First-principles data

beta-tin(001) surface, 11.1 Å thick
functional: DFT (PBEsol)
surface formation energy: 0.56 J/m²
lab value: Sn (I41/amd): mean surface energy 0.685 J/m² (solid-vapour, at the melting point)

zinc-blende HfC [F-43m], (110) surface, 7.1 Å film
functional: DFT-LDA
remark: doubtful: it includes the strain energy of another functional's geometry
surface formation energy: 2.33 J/m²
lab value: HfC (phase not stated): mean surface energy 1.825 J/m² (1773 K, multiphase equilibrium)